Task: estimate the rev-vdW-DF2//r²SCAN+rVV10 result for the reaction O-H* + BCl3 → O-BCl2* + HCl (first ligand exchange) on OH/H-terminated Si(100)-(2×1) (one of each per dimer, all OH on the same side of the dimer row) (A_cell = 1.18 nm²) (remark: not checked against measurements).
Answer: adsorption energy before reaction (negative if bound) -1.05 eV, reaction energy (from the separated reactants to the separated products) -0.68 eV, reaction energy (from the separated reactants to the adsorbed products, before desorption) -0.88 eV and desorption energy of the gaseous product 0.20 eV

Task: estimate the HSE06-D3(BJ)//r²SCAN+rVV10 result for the ligand transfer F* + Hhfac → hfac* + HF, which hands hfac to a top Si atom (originally bonded to 3 O and 1 F) on a-SiO2 surface, F surface density 4.1 nm⁻² (1.45 nm² slab cell) (remark: not checked against measurements; one patch of a glass that a learned potential made).
Answer: adsorption energy before reaction (negative if bound) -0.60 eV, reaction energy (from the separated reactants to the separated products) 0.78 eV, reaction energy (from the separated reactants to the adsorbed products, before desorption) 0.49 eV and desorption energy of the gaseous product 0.28 eV